First-principles data

Task: estimate the HSE06 with spin–orbit coupling result for tetragonal Ti3Ni4Bi2Sb2 in I-42m.
Answer: intrinsic thermopower at 300 K with a scattering rate proportional to the density of states -136 μV/K, intrinsic thermopower at 600 K with a scattering rate proportional to the density of states 7 μV/K and intrinsic thermopower at 900 K with a scattering rate proportional to the density of states -1 μV/K